Simulation summary

Formula, System, Method, Remark, Mean length of the bonds involved in the stretch [angstrom]
Q³ α-cristobalite SiO2(101) surface (4.9 SiOH nm⁻²), "band of the Si-O stretch of OH bonded to La and Si (mixed with the Si-O stretch of OH bonded to Si; one mode per cell) at the reacting site before the step La-O-H* + HfCl4 → La-O-HfCl3* + HCl (earlier: LaCp3 binds at O-H and loses Cp as CpH, then H2O replaces the grafted group's Cp with OH, releasing CpH (twice)), A_cell = 1.6 nm²", rev-vdW-DF2, "other bonds also changed, which the equation doesn't show", 1.659